rev-vdW-DF2 run on NpS2 (P4/nmm) finished: density of states N(E) averaged over approximately EF ± 0.4 eV = 1.859 states/eV per atom, spin polarisation in the vicinity of the Fermi level = 84.07 %, maximum site-projected spin moment = 3.517 μ_B
HSE run on niobium gallium carbide (No. 166) finished: density of states N(E) averaged over approximately EF ± 0.4 eV = 0.380 states/eV per atom
r²SCAN run on La3Ag3Zn8 (No. 12) finished: density of states N(E) averaged over approximately EF ± 0.4 eV = 0.536 states/eV per atom
DFT-LDA run on CuRhAl3 (No. 156) finished: density of states N(E) averaged over approximately EF ± 0.4 eV = 0.250 states/eV per atom
r²SCAN run on LaCoNi (P-6m2), neutral Ni-on-Co antisite, 24-atom cell (remark: doubtful: the average over energy may be far from the value at the Fermi level itself, and can even change the other way) finished: density of states N(E) averaged over approximately EF ± 0.4 eV = 0.916 states/eV per atom
rVV10 run on SnGe11 (R3) finished: density of states N(E) averaged over approximately EF ± 0.4 eV = 0.084 states/eV per atom
HSE run on Y3Rh3In2 (No. 193), Sn(In) center, substituted fraction x = 1/8 finished: density of states N(E) averaged over approximately EF ± 0.4 eV = 0.500 states/eV per atom
HSE12s run on YNi2Al2 (No. 139), Al(i)^× center, cell size N_atoms = 30 finished: density of states N(E) averaged over approximately EF ± 0.4 eV = 0.508 states/eV per atom
r²SCAN run on Ta4NbVN6 (P-6), neutral N vacancy, 36-atom cell finished: density of states N(E) averaged over approximately EF ± 0.4 eV = 0.190 states/eV per atom, spin polarisation in the vicinity of the Fermi level = 15.10 %, net spin magnetization integrated over the cell = 1.31 μ_B, maximum site-projected spin moment = 0.916 μ_B
GGA-PBEsol run on Y2Zn4GaAl3 (No. 115) finished: density of states N(E) averaged over approximately EF ± 0.4 eV = 0.241 states/eV per atom
GGA-PBEsol run on KV2Br5Cl (No. 8) finished: density of states N(E) averaged over approximately EF ± 0.4 eV = 0.680 states/eV per atom, spin polarisation in the vicinity of the Fermi level = 100 %, maximum site-projected spin moment = 2.174 μ_B, mixing energy relative to KV2Cl6 and KV2Br6 in the P-31m structure = 0.284 meV atom⁻¹
GGA-PBEsol run on L12 FePd3, Sb(Fe) center, with 11.1% antimony finished: density of states N(E) averaged over approximately EF ± 0.4 eV = 0.998 states/eV per atom, spin polarisation in the vicinity of the Fermi level = -49.63 %, net spin magnetization integrated over the cell = 34.11 μ_B, maximum site-projected spin moment = 3.320 μ_B
HSE run on ZrPd12Bi3 (P4/mmm) (remark: doubtful: the average over energy may be far from the value at the Fermi level itself, and can even change the other way) finished: density of states N(E) averaged over approximately EF ± 0.4 eV = 0.415 states/eV per atom
r²SCAN run on TiPt9Pd2 (No. 123), Cd(Pd) center, substituted fraction x = 1/4 finished: density of states N(E) averaged over approximately EF ± 0.4 eV = 0.953 states/eV per atom
GGA-PBEsol run on molybdenum diphosphide (No. 36), Sb(P) center (4-fold site), substituted fraction x = 1/24 finished: density of states N(E) averaged over approximately EF ± 0.4 eV = 0.184 states/eV per atom
GAM run on 2H-silver finished: density of states N(E) averaged over approximately EF ± 0.4 eV = 0.272 states/eV per atom
GGA-PBEsol run on Ge2Si5C (No. 156), Ge(Si)^× center (site 2 of 5), cell size N_atoms = 32 finished: density of states N(E) averaged over approximately EF ± 0.4 eV = 0.102 states/eV per atom
DFT-LDA run on Mo7CrN8 (P3m1), F substituting for N (site 4 of 4), 12.5% F finished: density of states N(E) averaged over approximately EF ± 0.4 eV = 0.465 states/eV per atom
r²SCAN+SOC run on Hf5Zr2N7 (No. 139) finished: density of states N(E) averaged over approximately EF ± 0.4 eV = 0.297 states/eV per atom
GGA-PBEsol run on RuCd6 (No. 225) finished: density of states N(E) averaged over approximately EF ± 0.4 eV = 0.421 states/eV per atom, VRH shear modulus G = 36.11 GPa, Hill-averaged Young's modulus = 95.57 GPa, elastic constant C11 = 118.6 GPa, elastic constant C12 = 75.76 GPa, elastic constant C44 = 51.23 GPa
GGA-PBEsol run on uranium nitride chloride (No. 129), Se(Cl) center, with 6.25% selenium finished: density of states N(E) averaged over approximately EF ± 0.4 eV = 1.642 states/eV per atom, spin polarisation in the vicinity of the Fermi level = 93.56 %, net spin magnetization integrated over the cell = 30.95 μ_B, maximum site-projected spin moment = 1.544 μ_B
r²SCAN run on Mg14YSn (Amm2), Ag substituting for Mg (site 4 of 7), 1 in 42 finished: density of states N(E) averaged over approximately EF ± 0.4 eV = 0.430 states/eV per atom
HSE run on Ga4N3As (No. 6), V(Ga)^× center (site 7 of 8), cell size N_atoms = 32 finished: density of states N(E) averaged over approximately EF ± 0.4 eV = 0.078 states/eV per atom
optPBE-vdW run on Ni2HfGe2 (I4/mmm), neutral Ni vacancy, 25-atom cell finished: density of states N(E) averaged over approximately EF ± 0.4 eV = 0.571 states/eV per atom
SG4 run on Zr4Pt2Pd2AlGa3 (No. 44) finished: density of states N(E) averaged over approximately EF ± 0.4 eV = 0.636 states/eV per atom
LAK run on dizirconium silicide (No. 140) finished: density of states N(E) averaged over approximately EF ± 0.4 eV = 0.504 states/eV per atom
r²SCAN run on MgIr2In (No. 225), V(In)^× center, cell size N_atoms = 32 finished: density of states N(E) averaged over approximately EF ± 0.4 eV = 0.533 states/eV per atom
HSE12s run on Nb3Si2 (No. 127) (remark: doubtful: the average over energy may be far from the value at the Fermi level itself, and can even change the other way) finished: density of states N(E) averaged over approximately EF ± 0.4 eV = 0.443 states/eV per atom
AM05 run on CaRuCoSi2 (No. 119), V(Ca)^× center, cell size N_atoms = 25 finished: density of states N(E) averaged over approximately EF ± 0.4 eV = 0.504 states/eV per atom
GGA-PBEsol run on Pb2CGe (R3m), N substituting for C, 25% N finished: density of states N(E) averaged over approximately EF ± 0.4 eV = 0.333 states/eV per atom
vdW-DF2 run on AuAg4In (No. 2) finished: density of states N(E) averaged over approximately EF ± 0.4 eV = 0.287 states/eV per atom
HSE run on Ti4CoCu3 (No. 99), Cd(Cu) center (next to 2 Co, 6 Cu and 6 Ti), substituted fraction x = 1/12 finished: density of states N(E) averaged over approximately EF ± 0.4 eV = 0.508 states/eV per atom